DFT results

compound & system & functional & result \\
\hline
gaseous YCl2(NHtBu) & name: (tert-butylamido)dichloroyttrium & ωB97M-V//ωB97X-D3(BJ) & N(2p) character of the hole left by vertical ionisation 74 %; C(2p) character of the hole left by vertical ionisation 10 %; Y(4d) character of the hole left by vertical ionisation 9 %; proportion of the orbital losing an electron on vertical ionization that is not described by the free atoms' occupied shells 4 %; RMS radius of the orbital vacated by vertical ionization 1.5 Å \\
gaseous Hf(CF3)(NMe2)3 & name: tris(dimethylamido)(trifluoromethyl)hafnium & ωB97M-V//ωB97X-D3(BJ) & N(2p) character of the hole left by vertical ionisation 68 %; H(1s) character of the hole left by vertical ionisation 18 %; Hf(5d) character of the hole left by vertical ionisation 8 %; RMS radius of the orbital vacated by vertical ionization 1.6 Å \\